DFT results

When the (210) surface of NaLaTc2O6 [Pmc21] is calculated with r²SCAN, the surface energy σ is 1.50 J m⁻².

When Zr<sub>2</sub>Co<sub>2</sub>In(001) [P4/mbm] is calculated with r²SCAN, the surface energy σ is 1.79 J m⁻².

We ran r²SCAN on La<sub>6</sub>Mg<sub>5</sub>Ti<sub>5</sub>O<sub>24</sub>(001) [P-1] (remark: may be polar) and found that its surface energy σ is 1.45 J m⁻².

We ran r²SCAN on MgGa<sub>2</sub>S<sub>4</sub>(103) [I-4] and found that its surface energy σ is 0.68 J m⁻².

When NiPt(101) [Pmma] is calculated with r²SCAN, the surface energy σ is 1.99 J m⁻².

When PdPt<sub>9</sub>(121) [P4/m] is calculated with r²SCAN, the surface energy σ is 1.67 J m⁻².

When ZrReSi(001) [P4/nmm] is calculated with r²SCAN, the surface energy σ is 1.53 J m⁻².

We ran r²SCAN on the (101) surface of KBC2O6 [C2] and found that its surface energy σ is 0.51 J m⁻².

We ran r²SCAN+rVV10 on LiGaI<sub>4</sub>(012) [P2<sub>1</sub>/c] and found that its surface energy σ is 0.14 J m⁻².

When the (11-21) surface of GaSnSb [P63mc] is calculated with r²SCAN+rVV10, the surface energy σ is 0.68 J m⁻².

We ran r²SCAN on Cs<sub>2</sub>Au<sub>3</sub>(001) [Immm] and found that its surface energy σ is 0.16 J m⁻².

We ran r²SCAN on CaCu<sub>6</sub>O<sub>8</sub>(211) [Fm-3m] and found that its surface energy σ is 0.87 J m⁻².

When Y<sub>2</sub>ZrBi<sub>2</sub>Se(11-21) [P6<sub>3</sub>/mmc] is calculated with r²SCAN, the surface energy σ is 0.88 J m⁻².

When Sc<sub>3</sub>ZrO(111) [Cm] is calculated with r²SCAN, the surface energy σ is 1.52 J m⁻².

We ran r²SCAN+rVV10 on Mg<sub>2</sub>SiSe<sub>4</sub>(100) [I-4] and found that its surface energy σ is 0.62 J m⁻².

When V<sub>12</sub>Cu<sub>3</sub>Ga<sub>4</sub>AlN<sub>4</sub>(21-31) [R3] is calculated with PBEsol, the surface energy σ is 2.78 J m⁻².

When Ba<sub>3</sub>Sn<sub>4</sub>Ge<sub>2</sub>(20-1) [C2/m] is calculated with r²SCAN, the surface energy σ is 0.54 J m⁻².

When the (123) surface of Cs2Mn3S4 [Ibam] is calculated with r²SCAN, the surface energy σ is 0.40 J m⁻².

We ran r²SCAN on the (100) surface of Mo3N20 [I41/amd] and found that its surface energy σ is 0.21 J m⁻².

We ran r²SCAN on SmGdCrNiSi<sub>4</sub>(101) [Pmmn] and found that its surface energy σ is 1.61 J m⁻².

When Mn<sub>4</sub>Ir<sub>3</sub>Ga(001) [I-4m2] is calculated with r²SCAN, the surface energy σ is 1.98 J m⁻².

We ran r²SCAN+rVV10 on KCuTe(11-20) [P6<sub>3</sub>/mmc] and found that its surface energy σ is 0.50 J m⁻².

When the (0001) surface of Li3In3Sn5 [P63mc] is calculated with r²SCAN+rVV10, the surface energy σ is 0.61 J m⁻².

We ran r²SCAN+rVV10 on TlInO<sub>2</sub>(OH)<sub>2</sub>(010) [Pm] and found that its surface energy σ is 1.19 J m⁻².

We ran r²SCAN on Ca<sub>4</sub>CoN<sub>4</sub>(121) [I4/m] and found that its surface energy σ is 0.52 J m⁻².

We ran r²SCAN on the (10-11) surface of Cr2(CN2)3 [R-3c] and found that its surface energy σ is 0.99 J m⁻².

We ran r²SCAN+rVV10 on As<sub>2</sub>TeS<sub>2</sub>(401) [Cmc2<sub>1</sub>] and found that its surface energy σ is 0.33 J m⁻².

We ran r²SCAN+rVV10 on MgHfO<sub>2</sub>(OH)<sub>2</sub>(001) [P2<sub>1</sub>/c] and found that its surface energy σ is 1.18 J m⁻².

We ran r²SCAN on the (10-10) surface of Zr2Nb6Fe11 [P-6m2] and found that its surface energy σ is 2.51 J m⁻².

We ran r²SCAN on Tb<sub>2</sub>Er<sub>2</sub>Fe<sub>2</sub>NiCuC<sub>4</sub>(001) [P-4m2] and found that its surface energy σ is 2.06 J m⁻².

When NbO-type MoN(310) is calculated with r²SCAN, the surface energy σ is 2.08 J m⁻².

As measured, Ge (Fd-3m) has a surface energy of 1.06 J/m² ({111} implied). We ran r²SCAN on the (116) surface of Ge [I-42d] (remark: may be polar) and found that its surface energy σ is 0.79 J m⁻².